Calculated properties

PBEsol gives the band of the symmetric Mo-O stretch of O bonded to Mo (one mode per cell) at the reacting site after the step O-H* + MoO2Cl2 → O-MoO2Cl* + HCl on Si(111), with one OH on each top Si atom (1.2 nm² cell) (remark: not checked against measurements; an idealized termination; the product may have lower forms; rough, from few k-points) an absolute IR intensity A per cell (E ∥ surface, both directions summed) of 120 km/mol.

B3LYP-D4/C-PCM gives the aqueous cleavage of the Si-O bond of SiF3-OSi(OH)3 (a cluster model of SiO2) by F⁻ (6 further explicit waters, etchant at 1 mol/L, associative path) (remark: this method missed its lab check) an increase in Gibbs energy at 25 °C across the pair of points setting the barrier in ωB97M-V of 30.4 kJ/mol.

PBE0-D3(BJ)/SMD//B3LYP-D4 gives the aqueous-phase reaction H₂O₂ + Si(OH)₃(OBF(OH)) → BF(OH)(OOH) + Si(OH)₄ (solutes in molecular (undissociated) form, 1 M in pure water, implicit solvation only) (remark: checked against only a few measurements) a reaction free energy at 25 °C of 10.6 kJ/mol.

CCSD(T)//ωB97X-D3(BJ) gives the gas-phase conversion of Ir(OH)₃F₃ to Ir(OH)₄F₂ via protonolysis by H₂O with release of HF (remark: the same calculation in ωB97M-V missed its lab check on activation energies; strong spin-orbit coupling is left out; its basis overbinds saddles with such heavy atoms, so the barrier is probably too low) a ΔH‡(298 K) from separated reactants on the quartet surface of 156.1 kJ/mol.

transition-state theory on rev-vdW-DF2 with r²SCAN+rVV10's prefactor predicts that a single Ir adatom on graphene under 1.5% of biaxial tension (remark: the same calculation in r2SCAN+rVV10 missed its lab check on barriers; only a scale, as the barrier is under 3 kT) has a jump rate per path along the easiest diffusion direction at 25 °C of 6.6e+11 s⁻¹, a jump rate per path along the easiest diffusion direction at 100 °C of 7.4e+11 s⁻¹, a jump rate per path along the easiest diffusion direction at 250 °C of 8.4e+11 s⁻¹ and a jump rate per path along the easiest diffusion direction at 400 °C of 9.1e+11 s⁻¹.

r2SCAN predicts that an O atom (bonded to 3 In and 1 Zn; 3.17 Å from the defect) at interstitial H (charge -1; as a hydroxyl; nearest metals Zn at 2.3 Å, In at 2.4 Å, In at 2.5 Å, In at 3.0 Å and In at 3.2 Å) in non-crystalline In–Ga–Zn oxide with [In]:[Ga]:[Zn] = 3:1:1 (remark: not checked against measurements; a learned potential made the glass; it may ionize in a larger cell; metals trap two of the electrons, and in HSE06 such forms are almost never as stable as charge +1; without the cell's charged background, about 0.2 eV higher per unit of positive charge; with the core hole its sign may differ) has an initial-state O 1s binding energy relative to the average for oxygen in the defect-free film of 0.64 eV and an initial-state oxygen 1s core-electron binding energy minus that of the same atom without the defect of 0.11 eV.

r²SCAN ΔSCF on r²SCAN+rVV10 geometries predicts that a Cl atom (bonded to Ir of the surface) of reacted SOCl2 (split into ClOS (on Ir and O) and Cl (on Ir)) on (111) surface of iridium with 25% of its fcc hollows occupied by oxygen in a 2×2 superstructure (0.98 nm⁻² coverage) (remark: not checked against measurements; other products may be lower) has a Cl 2p3/2 binding energy shift relative to Cl bonded to S in gas-phase SOCl₂ (work function of the adsorbate-free surface added) of -3.20 eV, a Cl 2p3/2 BE shift, initial-state part (adsorbate-free surface WF added, reference: Cl bonded to S in gas-phase SOCl₂) of -0.14 eV and a Cl 2p3/2 BE shift due to final-state effects, referenced to Cl bound to S in SOCl₂ vapor (WF of the adsorbate-free surface added to the BE) of -3.06 eV.

r²SCAN+rVV10//rev-vdW-DF2 gives the reaction H2O* + O* → 2 OH* on Si-terminated Mo3Si(110) precovered with 11.8 O per nm² (1.35 nm² cell) (remark: not checked against measurements; the surface itself rearranges; an adsorbed state may be short-lived; the layer has a lower arrangement that the search missed) a ΔE of reaction with adsorbates at infinite separation of -0.93 eV.

transition-state theory with Eckart tunneling on PW6B95-D3(BJ)//ωB97X-D3(BJ) gives the gas-phase ligand exchange HfHCl3 + SiH4 → HfH2Cl2 + SiH3Cl (remark: not checked against measurements) a log₁₀[k∞(100 °C)/(cm³ molec⁻¹ s⁻¹)] of -27.1, a log₁₀[k∞(200 °C)/(cm³ molec⁻¹ s⁻¹)] of -24.2, a log₁₀[k∞(300 °C)/(cm³ molec⁻¹ s⁻¹)] of -22.3 and a log₁₀[k∞(400 °C)/(cm³ molec⁻¹ s⁻¹)] of -21.0.

r²SCAN molecular dynamics predicts that the recoil ejection of O from the surface of adsorbate-free MgO(100) (PKA: outermost O, 5 O-Mg bonds to the surface, recoil energy 13.41 eV at polar angle 50° from the outward normal, random unblocked azimuth, 1.41 nm² cell, 0 K, single MD trajectory) has a pull-back force on O at 6.56 fs of 0.47 eV/Å, a pull-back force on O at 13.24 fs of 0.38 eV/Å, a pull-back force on O at 19.88 fs of 1.71 eV/Å, a pull-back force on O at 26.22 fs of 1.97 eV/Å, a pull-back force on O at 34.51 fs of 1.74 eV/Å and a pull-back force on O at 43.84 fs of 1.24 eV/Å.

PBEsol on HSE06 geometries gives the La–W complex (La_Zr–W_Hf) in HfZrO₄ [Pc, #7] (polar orthorhombic phase, Hf and Zr in alternate (001) planes, charge -2, spin 3/2, about C1 symmetry, nucleus: La with 8 O at 2.21 to 2.83 Å, part of the defect, 3.65 Å from the atom with the most spin) an atomic spin population (Voronoi partitioning) of 0.021 electrons.

r2SCAN gives Zr diffusion along the Σ3(111)[1-10] symmetric tilt GB in fcc Al (remark: this method missed its lab check) an activation energy for diffusion along [1-10] (including any defect formation energy) of 1.91 eV, an activation energy for diffusion along [11-2] (including any defect formation energy) of 1.91 eV, a change in diffusion activation energy from bulk to boundary (direction of lowest activation energy) of 0.00 eV and an activation energy of the triple product sδD_gb minus that of bulk diffusion (easiest direction) of -0.23 eV.

HSE06 gives the Be–Ti complex (Be_Ga–Ti_Ga) in beta-Ga₂O₃ (minimum-energy configuration at every charge state) (remark: not checked against measurements) a relaxation volume for q = +1, EF at the VBM of -5.6 Å3 and a relaxation volume of the defect with charge +1, electron chemical potential at the CBM of 1.8 Å3.

rev-vdW-DF2 gives the band of the torsion of OH bonded to Hf (mixed with the motion of the slab's own bonds; one mode per cell) at the reacting site before the step O-H* + Si(nPr)Cl3 → O-Si(nPr)Cl2* + HCl on hydroxylated m-HfO₂(-111) with 2.3 terminal and 2.3 bridging OH groups per nm² (1.3 nm² supercell) (remark: not checked against measurements; less sure, as it couples to atoms that were held) an IR band intensity per simulation cell (electric field along the surface normal) of 17 km/mol.

ωB97M-V//r²SCAN+rVV10 with a CCSD(T) cluster correction gives the reaction Ge-H* + BCl3 → Ge-Cl* + BHCl2 (ligand's swap with surface hydrogen) on H-passivated Ge(100)-(2×1), each dimer atom bonded to one H (surface cell area 1.28 nm²) (remark: not checked against measurements) a binding energy before reaction (negative if bound) of -0.23 eV, a reaction energy ΔE, separated reactants → separated products of -0.07 eV, an energy of the adsorbed products relative to the separated reactants, before desorption of -0.39 eV and a desorption energy of the gaseous product of 0.32 eV.

r²SCAN ΔSCF predicts that an O atom (of a hydroxyl; neighbours Ga at 1.87 Å (which has 5 O), Ga at 2.03 Å (4 O); H at 0.970 Å; 0.97 Å from the defect) at interstitial H (charge -1; as a hydroxyl; nearest metals Ga at 2.4 Å, Ga at 2.6 Å, Ga at 2.7 Å, Zn at 3.0 Å and Ga at 3.2 Å) in amorphous ternary oxide containing gallium and zinc in a mole ratio of 5 to 1 (remark: a learned potential made the glass; metals trap two of the electrons; without the cell's charged background, about 0.2 eV higher per unit of positive charge) has an O 1s XPS binding energy shift vs. the mean over O atoms in the defect-free film of 0.51 eV.

r2SCAN gives a Ga atom (bonded to 4 O; 3.78 Å from the defect) at interstitial H (charge +1; as a hydroxyl; nearest metals Zn at 2.4 Å, Ga at 2.6 Å, In at 2.7 Å, Ga at 2.9 Å and Ga at 3.3 Å) in non-crystalline In–Ga–Zn oxide with [In]:[Ga]:[Zn] = 1:4:1 (remark: such values missed their lab check; a learned potential made the glass) a ⁷¹Ga quadrupolar coupling constant C_Q of 22.5 MHz and a ηQ of 0.32.

r2SCAN predicts that Ga on In's site at the In core of the 90° Shockley partial in InP [F-43m] (Burgers vector 1/6⟨112⟩, line along ⟨110⟩, glide plane (111), core structure: glide set, with the double-period reconstruction, one defect per 16.7 Å of line) (remark: this method missed its lab check in Si) has a defect–dislocation binding energy at EF = EV + 0.54 eV, positive for attraction of 0.21 eV and a defect–dislocation binding energy at EF = EV + 1.03 eV, positive for attraction of 0.17 eV.

PBEsol predicts that Pd on Nb's site at the 1/2⟨111⟩ screw dislocation in Nb [Im-3m] (Burgers vector 1/2⟨111⟩, line along ⟨111⟩, one defect per 8.5 Å of line) has a shortest interatomic distance to Pd in the bulk crystal of 2.83 Å and a Lowdin charge of Pd, bulk of 0.33 e.

HSE06 gives a Ge dangling bond (backed by two Si and one Ge) with added OH near the interface of SiO2 on relaxed Si0.25Ge0.75(001) (in the Si₀.₂₅Ge₀.₇₅, 1.4 Å away from interface 1) (remark: one site in one model; the site was built around H, so may be tight; a lower structure may be missing; its depth differs with its charge; not checked against measurements) a BE relative to a free OH radical (positive = bound), charge state 0 initial and final of 3.48 eV, a ΔEb (positive if bound) relative to a free OH radical for EF = E_VBM(Si₀.₂₅Ge₀.₇₅) of 3.48 eV, an Eb (>0 bound, free OH radical reference) at midgap EF of Si₀.₂₅Ge₀.₇₅ of 3.48 eV and a binding energy relative to the gas-phase OH radical (positive when bound), Fermi energy at the CBM of Si₀.₂₅Ge₀.₇₅ of 3.16 eV.

LAK on r²SCAN geometries predicts that an O atom (bonded to 1 In and 2 Ga; 2.66 Å from the defect) at an O vacancy holding one H (charge +1; as H on metal; the missing O was bonded to 2 In and 2 Ga; nearest metals Ga at 1.6 Å, In at 2.2 Å, In at 2.3 Å, Ga at 2.6 Å and Ga at 3.6 Å) in amorphous In-Ga oxide (In:Ga = 1:1) (remark: such values missed their lab check; a learned potential made the glass) has a C_Q(¹⁷O) of 5.42 MHz.

r²SCAN on HSE06 geometries gives the B–B complex (B_N–B_N) in h-BN [P6₃/mmc, #194] (at the measured lattice, charge -1, spin 1/2, about Cs symmetry, nucleus: N with 3 B at 1.46 to 1.51 Å, 2.74 Å from the atom with the most spin, mean of 2 alike) (remark: in a test radical the isotropic part was over 25% off the all-electron value) a ¹⁴N Fermi contact hyperfine constant of 1.16 MHz and a ¹⁴N dipolar HFCC A_dip (A∥ = A_iso + 2A_dip) of 0.59 MHz.

r²SCAN+rVV10 gives a single W adatom on W(110) with Cr in a quarter of its top layer (remark: this method missed its lab check on metal adatoms; the slab's magnetism may be an artefact; the added element's arrangement is assumed) an E_ads (vs. isolated atom, negative = bound) of -7.130 eV.

binary-encounter-Bethe (BEB) theory on G0W0 levels//ωB97X-D3(BJ) gives gaseous LaEt2(NH2) (name: amidodiethyllanthanum) (remark: not checked against measurements) an electron-impact total ionization cross section (TICS) at 8 eV of 0.185 Å², an electron-impact total ionization cross section (TICS) at 10 eV of 1.51 Å², an electron-impact total ionization cross section (TICS) at 12 eV of 2.91 Å², an electron-impact total ionization cross section (TICS) at 15 eV of 5.71 Å², an electron-impact total ionization cross section (TICS) at 20 eV of 10.7 Å² and an electron-impact total ionization cross section (TICS) at 30 eV of 17.3 Å².

r²SCAN+rVV10 predicts that a substrate-free (10-11) slab of 6 cation planes cut from hexagonal La₂O₃ (space group P-3m1) (Miller indices referred to a 3.9 × 3.9 × 6.1 Å cell, 2×1 surface cell, 5 H₂O adsorbed per 55 Å² cell on each surface) (remark: not checked against measurements; sensitive to the arrangement of H; the k-mesh can miss a band edge) has an electron affinity (EA) based on the bulk conduction band edge, averaged over the top and bottom surfaces of 1.50 eV.

r2SCAN predicts that an O atom (bonded to 4 In; 3.90 Å from the defect) at an O vacancy with one H 3.6 Å away (charge -1; as H on metal; the missing O was bonded to 3 In and 1 Ga; the metals nearest to the vacant site are Zn at 1.5 Å, Ga at 1.6 Å, In at 2.5 Å, Zn at 2.8 Å and Zn at 3.5 Å) in non-crystalline In–Ga–Zn oxide with [In]:[Ga]:[Zn] = 3:1:2 (remark: such values missed their lab check; a learned potential made the glass; it may ionize in a larger cell; metals trap two of the electrons, and in HSE06 such forms are almost never as stable as charge +1) has a C_Q(¹⁷O) of 4.85 MHz and a ηQ of 0.54.

RPBE gives diffusion of the pair of substitutional Cl and a vacancy on Al sites along the coincidence interface of Al3Sc(111) with Ti-terminated TiN(111) (domain-matched at 1:4 surface unit cells, 0° twist, TiN carrying strains of -3.4% and -3.4%) (remark: the same calculation in r2SCAN missed its lab check; an idealized interface) an E_seg relative to the same defect in bulk Al₃Sc (negative = bound) of 0.04 eV.

RPBE gives diffusion of the interstitial N along the (211) twin boundary in C11b WSi2 (remark: not checked against measurements) a [1-20] migration barrier of 1.13 eV, a [21-5] migration barrier of 1.13 eV, a migration barrier along the easiest direction, referenced to bulk of 0.32 eV and a migration barrier in the easiest direction minus the bulk's, plus the segregation energy of -1.50 eV.

RPBE//r²SCAN+rVV10 predicts that the reaction HF(g) → HF(surface, split or whole) on fluorinated anatase TiO2(101), with 5.2 terminal F and 5.2 bridging F per nm², after adsorbing 1.7 HF per nm² (surface unit cell of 1.16 nm²) (remark: not checked against measurements; a rebuilt layer, which a real surface needn't reach) has a cumulative average reaction energy up to this coverage, starting from zero of -0.42 eV and a mean energy of reaction for raising the coverage from 0.9 per nm² to this value of -0.92 eV.

r²SCAN+rVV10 predicts that the band of the O-H stretch of hydrogen-bonded OH bonded to two Zr (3 modes per cell) at the reacting site before the step O-H* + MoO2Cl2 → O-MoO2Cl* + HCl on (001) facet of monoclinic ZrO₂ hydroxylated to 7.5 bridging OH sites per nm² (1.1 nm² supercell) has a mean bond length ⟨r⟩ of the stretching bonds of 0.976 Å, a bond-parallel Cartesian force constant k∥ between the two bonded atoms of 42.8 eV/Å² and a length of the H···O hydrogen bond of 2.06 Å.

PBEsol ΔSCF on r²SCAN+rVV10 geometries predicts that a W atom (in F4W; bonded to 4 F, and to 2 N of the surface) of reacted WF6 (split into F4W (on N) and 2 × F (on Si)) on bare (10-10) β-Si₃N₄ (0.76 nm⁻² coverage) (remark: not checked against measurements; other products may be lower; less sure, as electrons probably drifted into a level that the hole pulls down; less sure for a transition metal in a compound) has a ΔBE(W 4f7/2) vs. gas-phase WF₆ (reference W bonded to 6 F) of -3.74 eV.

r2SCAN predicts that dissolved Ni in MoC [P-6m2] (rich limits set by the pure elements or spontaneous vacancies, ignoring other compounds) (remark: this method missed its lab check) has an equilibrium Ea for Mo-vacancy-assisted diffusion from the ground-state site, Mo-rich of 8.23 eV, a Q (V_C mechanism, equilibrium, Mo-rich, from the most stable site) of 4.62 eV, a Q (V_Mo mechanism, equilibrium, C-rich, from the most stable site) of 7.80 eV and an equilibrium Ea for C-vacancy-assisted diffusion from the ground-state site, C-rich of 5.90 eV.